Computed values

1. alpha-quartz SiO₂ [P3₂21, no. 154], complex formed by an O interstitial and an O interstitial, charge 0, spin 1, about C1 symmetry, nucleus: O with 2 Si at 1.62 to 1.63 Å, 3.48 Å from the atom with the most spin: r2SCAN on HSE06 geometries ¹⁷O CQ -5.57 MHz, N↑ − N↓ in the atom's Voronoi cell 0.016 electrons
2. Si₂N₂O, oxygen recoil atom, sinoite structure, axes c < b < a, bonded to 2 Si, 200-atom cell at 0 K, kicked about 3° off [0-10], 100° from pointing at a bonded neighbour: r2SCAN molecular dynamics (remark: this method missed its lab check in oxides) threshold displacement energy for any permanent damage 12.5 eV, TDE for Frenkel pair production (PKA or any other atom) 12.5 eV
3. pair of neutral In and Sn atoms in vacuum, lowest electronic state found, relative to the separate atoms: scalar-relativistic Hartree-Fock (remark: not checked against measurements) energy relative to the separated atoms at R = 1.4 Å 51.52 eV, energy relative to the separated atoms at R = 1.5 Å 34.28 eV, energy relative to the separated atoms at R = 1.6 Å 23.04 eV, energy relative to the separated atoms at R = 1.8 Å 10.60 eV, energy relative to the separated atoms at R = 2 Å 4.561 eV, energy relative to the separated atoms at R = 2.2 Å 1.346 eV
4. cubic BAs [F4̄3m, no. 216], Fe-for-B substitution, neutral, 1 unpaired electron: DFT (PBEsol) (remark: rough, as its spin state depends on the k-points) shortest Fe–As distance around Fe (×4) 2.20 Å, stretching force constant between iron and each of its 4 nearest arsenic atoms 13.0 eV/Å²
5. polar o-phase HfO₂ with Zr on 50% of cation sites, the dopants occupying neighbouring cation planes one after another, perpendicular to the Pca2_1 c axis, stress-free, Hf16Zr16O64 cell, uniform polarization reversal with the polar and spacer layers swapping roles: DFT (LDA) (remark: not checked against measurements) end-point energy difference of the switching path (final minus initial) at fixed dopant arrangement 0.0 meV per formula unit, Ps along c (ΔP/2) 56.6 μC cm⁻²
6. gas-phase dissociative electron attachment e⁻ + HfCp2 → HfCp + Cp⁻: r2SCAN-D4//ωB97X-D3(BJ) (remark: not checked against measurements; a ground state's spin is unsure) thermodynamic threshold (T = 0 K) 2.96 eV
7. gaseous SiMe(CF3), name: methyl(trifluoromethyl)silicon: ωB97M-V without VV10//ωB97X-D3(BJ) permanent dipole moment (PDM) 2.60 D
8. V_O near the a-Al₂O₃/a-InGa₃Zn₂O₈ interface, 5.2 Å into the amorphous Al2O3 from interface 1: DFT (r2SCAN) (remark: one site in one model; shallow levels aren't counted; a lower structure may be missing) most stable charge state over the full EF range of the a-InGa₃Zn₂O₈ bandgap 2 e
9. reaction Mo(N(CH3)2)4(NH3)* → Mo(HN(CH3)2)(N(CH3)2)3(NH2)* on Mo/N-terminated β-Mo2N(001): RPBE//rev-vdW-DF2 (remark: only an estimate, as no saddle converged) activation barrier relative to the adsorbed reactant 0.43 eV
10. freestanding HfO₂ membrane with (1̄01) faces and 8 cation layers, derived from the monoclinic P21/c polymorph, bare: r2SCAN+rVV10 (remark: the same calculation in HSE06 missed its lab check; the k-mesh can miss a band edge) ionization energy from the bulk VBM averaged over both surfaces 7.04 eV
11. single Mo adatom at a close-packed step on Mo(110) with Sb in every other edge site: r2SCAN+rVV10 (remark: the adatom is metastable, as it's lower once it enters or rearranges the surface; the slab's magnetism may be an artefact; the added element's arrangement is assumed) E_step − E_terrace (adatom at the lower step edge) -0.298 eV
12. Ba₅Ga₅Sn [P6̄m2, no. 187], r2SCAN structure: r2SCAN + Boltzmann transport with a constant mean free path (remark: not checked against measurements) orbital contribution to the transverse MR ratio (3-axis avg., B·λ = 100 T·nm) 1.5 %, orbital contribution to the transverse MR ratio (3-axis avg., B·λ = 1000 T·nm) 42 %, three-axis-averaged longitudinal orbital magnetoresistance at Bλ = 100 T·nm 0.56 %, three-axis-averaged longitudinal orbital magnetoresistance at Bλ = 1000 T·nm 9.8 %
13. gas-phase reaction SiHMe(OEt)2 + HF → SiMeF(OEt)2 + H2: r2SCAN-D4//PBE0-D3(BJ) (remark: not checked against measurements; the barrier from the reactants' complex may be much higher) apparent enthalpy barrier of the single step at 298 K, relative to infinitely separated reactants 75.6 kJ/mol
14. pair of neutral Ni and Lu atoms in vacuum, lowest electronic state found, relative to the separate atoms: scalar-relativistic ωB97M-V (remark: not checked against measurements) energy relative to the separated atoms at R = 0.3 Å 10822.2 eV, energy relative to the separated atoms at R = 0.35 Å 7145.8 eV, energy relative to the separated atoms at R = 0.4 Å 4803.7 eV, energy relative to the separated atoms at R = 0.45 Å 3328.4 eV, energy relative to the separated atoms at R = 0.5 Å 2373.3 eV, energy relative to the separated atoms at R = 0.6 Å 1269.7 eV
15. isolated W adatom on Ta(110) with 25% In in the top layer: DFT (PBEsol) (remark: not checked against measurements; probably depends on the cell's size; the added element's arrangement is assumed) hopping diffusion barrier E_hop along the lowest-barrier direction 1.738 eV
16. low-density amorphous InGaZnO₄ (4.75 g/cm³), O atom (bonded to 2 In and 1 Ga at 1.83 to 2.14 Å), defect-free, quenched sample 2: HSE06 on r2SCAN geometries (remark: such values missed their lab check; a learned potential made the glass) ¹⁷O quadrupole coupling constant (C_Q) 5.17 MHz
17. Al [Fm3̄m, no. 225], off-center S_Al: RPBE (remark: not checked against measurements) defect formation energy relative to the lowest-energy S site 0.00 eV
18. aqueous conversion of [Cr(HO2)(OH)(H2O)4]⁺ (octahedral, quartet, ligand bound by 1 O, protonated at O) to [Cr(O2)(H2O)4]⁺ (octahedral, quartet, ligand bound by 2 O), balanced by liquid water; ligand, in any protonation state: peroxide: r2SCAN-D4/SMD//B3LYP-D4 with no outer waters (remark: not checked against measurements) standard ΔG at 25 °C 7.4 kJ/mol
19. dissociation of adsorbed SiHOC(CH₃)(CHC(CH₃)(O)) into adsorbed SiOC(CH₃)(CHC(CH₃)(O)) and an adsorbed H atom on the (111) surface of Rh: RPBE//rev-vdW-DF2 activation barrier relative to the adsorbed reactant 0.17 eV
20. free-standing (11-20) film of 3 cation layers cut from hexagonal (P-3m1) La2O3, indexed on a 3.9 × 3.9 × 6.1 Å cell, bare: HSE06 on r2SCAN+rVV10 geometries (remark: this method missed its lab check; the k-mesh can miss a band edge) ionization energy from the bulk VBM averaged over both surfaces 5.05 eV
21. wurtzite-structure (B4) CoO(0001) with 5.7 bridging OH per nm², standing in for the native oxide of cobalt, reaction Ru(tmm)(CO)3 → C7H5O3Ru* + H* (by C-H scission; Ru(tmm)(CO)3 = tricarbonyl(trimethylenemethane)ruthenium) at a full inhibitor layer of acetic acid (bound by AcOH + OH* → C2H3O2* + H2O; 5.7 per nm²), 1.40 nm² cell, gas at 10 Pa: transition-state theory on rev-vdW-DF2//r2SCAN+rVV10 (remark: not checked against measurements; from a constrained structure, not a true saddle; this method nearly closes the oxide's gap; with estimated vibrations) log10 of the first-order rate constant for reaction of the adsorbed species, in s⁻¹, at 250 °C -18.9
22. gas-phase dissociative ionization e⁻ + TaCl5(NCMe) → TaCl4(NCMe)⁺ + Cl + 2 e⁻, NCMe: acetonitrile: PBE0-D3(BJ)//ωB97X-D3(BJ) (remark: not checked against measurements) thermodynamic threshold (T = 0 K) 9.99 eV
23. a shorted capacitor of tetragonal (P4mm) KNbO3 (001) between TiN(001) electrodes, 17 cation planes thick, ending in KO, rock-salt TiN strained to fit the film, abrupt single-domain model, polarity named as it started: LDA on r2SCAN+rVV10 geometries (remark: the same calculation in HSE06 missed its lab check; the electrode is strained by up to 6.0%; the film lost most of its polarization as it relaxed; carriers spilled into the film in r2SCAN+rVV10, so barriers and fields reflect a pinned band edge, not the interface; rough, as the potential in the film isn't linear) electron SBH at the interface on the tail side of the polarization vector -0.52 eV, electron Schottky barrier height with polarization pointing toward the interface -0.51 eV, hole injection barrier at the electrode from which the polarization points away 2.01 eV, hole barrier height for polarization directed toward the interface 1.99 eV
24. gaseous Mo(NMe2)⁻, quintet, anion of: (dimethylamido)molybdenum: B2GP-PLYP-D3(BJ)//ωB97X-D3(BJ) (remark: spin-contaminated) electronic energy difference E(septet) − E(quintet) 0.28 eV